Calculated properties

1. Mn2Fe3Ni3 (space group P4mm), neutral Mn vacancy (next to 4 Fe and 8 Ni), 32 atoms per supercell, pure elements as reference: MACE-MPA-0 (machine-learned potential) ΔEf 1.93 eV
2. Rh2AgZn3 (space group P4/mmm): PBEsol enthalpy of formation -0.31 eV per atom